Computed values

clean Si(001)-2×1, reaction GeH2(g) → GeH2* (addition to dangling bonds; the Ge atom bridges the two sites) at neighbouring atoms of two dimers in one row (bare Si and bare Si), 2.36 nm² cell by rev-vdW-DF2//r²SCAN+rVV10 (remark: not checked against measurements; one of the step's bonds has already formed) → adsorption energy before reaction (negative if bound) -2.65 eV
α-cristobalite SiO2(101) with 4.9 single silanols per nm², etch step (*O)2SiF2 + H2O(g) → (*O)SiF2(OH) + *OH (H2O breaking the Si-O back bond; once the site has reacted with 1 HF), 1.63 nm² cell by r²SCAN+rVV10 (remark: not checked against measurements) → adsorption energy before reaction (negative if bound) -0.71 eV, reaction energy referenced to the separated reactants -0.24 eV, product energy relative to the isolated reactants, at the most favourable site found -0.31 eV
otherwise H-covered Si(001)-2×1, with its top two layers of Ge, reaction B2H6(g) → BH3* + BH3(g) (dissociative adsorption) at the two atoms of one dimer (bare Ge and bare Ge), slab model with a 2.36 nm² lateral cell by HSE06-D3(BJ)//r²SCAN+rVV10 with a ωB97M-V cluster correction (remark: not checked against measurements) → adsorption energy before reaction (negative if bound) -0.40 eV, energy change on going from the separated reactants to the separated products 0.59 eV